Neutral V(In) (site 5 of 5) in In5BN4P2 (space group P3m1) (periodic cell with 36 atoms) was studied in PBEsol, where its mean radial displacement of the defect's first coordination shell (positive outward) equals 0.166 angstrom and its maximum change in position of a host atom equals 0.170 angstrom.